Simulation summary

AgCuAl2Te4 (I-4) by r²SCAN => lattice constant a 6.188 Å, unit-cell parameter c 12.12 Å, ρ 5.265 g/cm³, avg. NN distance rNN 2.632 Å, distance from tellurium to the closest atom in its first coordination shell 2.601 Å, longest Te–neighbour distance in the first coordination sphere 2.770 Å